Computed values

| compound | symmetry | method | result |
|---|---|---|---|
| cubic ordered Ba0.25Sr0.75O | No. 221 | HSE06 | lowest optical phonon at the zone centre (negative if imaginary) 91.17 cm⁻¹ |
| W2RuAl | Cmmm | HSE06 | volume 14.8 Å³ per atom |